BEEF-vdW gives the (1 0 0) tetragonal Pt1 Rh3 surface (I4/mmm, No. 139) (5.7 Å film) a density of states within about 0.2 eV of the Fermi level of 1.717 states/eV per atom.
GGA-PBEsol predicts that cubic C1 Ni6 Zn2 (Fm-3m, No. 225) has a density of states within about 0.2 eV of the Fermi level of 0.213 states/eV per atom, a shear modulus (Hill average) of 87.49 GPa, a Young's modulus (Hill average) of 230.7 GPa, an elastic constant C11 of 295.4 GPa, an elastic constant C12 of 170.3 GPa and an elastic constant C44 of 109.6 GPa.
BEEF-vdW predicts that the (1 0 1) tetragonal Ca2 La1 Zn3 surface (P4/mmm, No. 123) (10.3 Å film) has a density of states within about 0.2 eV of the Fermi level of 0.931 states/eV per atom.
GGA-PBEsol predicts that the (11-20) hexagonal Ga1 Zr2 surface (P6_3/mmc, No. 194) (9.6 Å film) has a density of states within about 0.2 eV of the Fermi level of 1.117 states/eV per atom.